Simulation summary

r2SCAN run on alpha-quartz silica [P3221, trigonal], H-O pair (H_i–O_i), N↑ − N↓ equivalent to 1 μB at q = 0 and 0 μB at q = -1, higher-lying local minimum at q = -1 (remark: such barriers missed their lab check, and real ones can be far lower) finished: classical electron capture barrier at charge 0 from the configuration coordinate diagram = 0.62 eV, Marcus electron-capture barrier, q = 0 = 0.94 eV, Marcus-theory energy barrier to hole capture, initial charge -1 = 0.02 eV
r2SCAN+rVV10 run on one Ne atom on free-standing monolayer 1H-MoS2 with one Mo vacancy (remark: r2SCAN+rVV10 missed its lab check on the few such cases measured) finished: relative energy of the membrane-crossing TS (free gas + sheet = 0) = 2.37 eV, physisorption energy E_phys (negative if exothermic) = -0.053 eV, E_ads at the in-pore minimum (free-gas reference, negative if exothermic) = 1.62 eV, penetration barrier relative to the physisorption minimum = 2.43 eV, overall translocation barrier relative to the in-pore binding site = 0.75 eV
r2SCAN + transition-state theory with r2SCAN vibrations run on orthorhombic Rh2Si [Pnma, orthorhombic], Rh interstitial (Rh_i) (remark: this method missed its lab check on diffusion in compounds) finished: log10(D_defect,b / cm² s⁻¹) at 300 °C = -5.5
rev-vdW-DF2 run on MoCl adsorbed on Mo(111) (remark: this method missed its lab check) finished: formation energy relative to Mo(s), HCl(g) and H2(g) = -2.07 eV
transition-state theory on r2SCAN-D4//PBE0-D3(BJ) run on gas-phase reaction Cu(OEt) → CuH + MeCHO (remark: not checked against measurements) finished: log10 k∞ (s⁻¹) at 200 °C = 1.9, log10 k∞ (s⁻¹) at 300 °C = 3.9, log10 k∞ (s⁻¹) at 400 °C = 5.3
RPBE//rev-vdW-DF2 run on bond scission of adsorbed Ta(CH3)2Cl2 that gives Ta(CH3)Cl2* and CH3* on the Si-terminated (10-12) surface of TaSi2 (remark: the surface itself rearranges; the saddle has no imaginary mode on a rigid slab; the saddle is mainly another motion than the bond's breaking) finished: barrier height from the adsorbed reactant to the transition state = 0.35 eV
r2SCAN run on amorphous InGaZnO_x (In/Ga/Zn molar ratio 1/3/6), In atom (bonded to 5 O; 2.55 Å from the defect) at an O vacancy holding two H (charge +2; as one H on metal and a hydroxyl; the missing O was bonded to 1 In, 1 Ga and 1 Zn; nearest metals Ga at 2.1 Å, Zn at 2.5 Å, In at 2.7 Å, Zn at 3.3 Å and Ga at 3.5 Å) (remark: such values missed their lab check, which had only other elements; a learned potential made the glass) finished: quadrupole coupling constant C_Q of ¹¹⁵In = 231 MHz, quadrupolar asymmetry = 0.57
scalar-relativistic r2SCAN run on an isolated pair of neutral Pd and I atoms, lowest electronic state found, the interaction energy over the bare nuclei's repulsion (remark: not checked against measurements) finished: screening function at an interatomic distance of 1.4 Å = 0.00177, screening function at an interatomic distance of 1.5 Å = 0.00118, screening function at an interatomic distance of 1.6 Å = 0.000757, screening function at an interatomic distance of 1.8 Å = 0.000249, screening function at an interatomic distance of 2 Å = -3.65e-06, screening function at an interatomic distance of 2.2 Å = -0.000122
PBEsol run on otherwise H-terminated Si(110), band of the Si-H stretch of SiH bonded to three Si (3 modes per cell) at the reacting site after the step AsH3(g) → AsH2* + H* (at two bonded surface atoms (bare Si and bare Si)), lateral cell size 1.3 nm² (remark: not checked against measurements; the product may have lower forms) finished: per-cell infrared absorption intensity for light polarized normal to the surface = 16 km/mol
ωB97X-D3(BJ) run on gaseous HfCl4(PMe3)⁺, doublet, cation of: tetrachloro(trimethylphosphine)hafnium finished: maximum Hirshfeld spin population on a single Cl atom = 0.05, spin population on PMe₃ (Hirshfeld) = 0.82
r2SCAN+rVV10 run on Ti-doped t-ZrO2 (P42/nmc, 6.25% Ti on cation sites), Zr30Ti2O64 SQS supercell, one configuration, matched to the polar phase's (111) plane at +1% biaxial strain, own lowest-energy orientation finished: average QTAIM atomic charge of Ti = 2.34 e, average QTAIM atomic charge of Zr = 2.70 e, average QTAIM atomic charge of O = -1.34 e
r2SCAN run on Er-doped polar orthorhombic HfO2 (Pca2₁) with Er on 6.25% of cation sites and charge-compensating vacancies on 1.56% of O sites, fully relaxed, single Hf30Er2O63 SQS finished: mean static relative permittivity at constant strain = 21.6, static dielectric constant along the long a axis at fixed strain = 19.1, κ along b (static, fixed strain) = 23.1, static dielectric tensor component ε33 at fixed strain, with 3 along the polar axis c = 22.6
PBE0-D3(BJ)//ωB97X-D3(BJ) run on gas-phase ligand-exchange reaction IrF6 + SiH2Cl2 → IrClF5 + SiH2ClF (remark: not checked against measurements; DFT didn't confirm the whole path; strong spin-orbit coupling is left out) finished: transition-state enthalpy at 298 K (relative to the separated reactants, quartet path, step 2 of 2) = 98.0 kJ/mol
HSE06 run on tetragonal V3B2 [P4/mbm, tetragonal] (remark: not checked against measurements; this method has a lower state, which isn't used) finished: product of bulk resistivity and electron mean free path for current along a, with constant mean free path = 19.7 ×10⁻¹⁶ Ω m², ρ₀λ product along c (constant mean free path approximation) = 10.5 ×10⁻¹⁶ Ω m², orientation-averaged ρ₀λ figure of merit in the constant-mean-free-path approximation = 15.3 ×10⁻¹⁶ Ω m²
r2SCAN + Landauer transport run on Ti at the Σ5 (210)[001] symmetric tilt grain boundary in fcc Rh, substituting for Rh, 3.1 solute atoms per nm² (remark: this method missed its lab check on pure metals' clean boundaries; may not be converged) finished: solute-induced increase in specific grain boundary resistance = 0.167 fΩ m², specific resistance = 0.476 fΩ m², 1 − T̄ (T̄ = mean electron transmission probability) = 52.8 %, Landauer conductance divided by cross-sectional area = 1.111 ×10¹⁵ S/m²
HSE06 (relaxed in HSE06) + transition-state theory with r2SCAN prefactors run on O-site vacancy in 1:1 In:Zn amorphous oxide (cation atomic ratio), 162-atom model no. 6 (remark: a learned potential made the glass; not checked against measurements) finished: log D (base 10, D in cm²/s) for the +2 charge state at 100 °C = -18.8, log D (base 10, D in cm²/s) for the +2 charge state at 200 °C = -15.3, log D (base 10, D in cm²/s) for the +2 charge state at 300 °C = -13.0, log D (base 10, D in cm²/s) for the +2 charge state at 400 °C = -11.4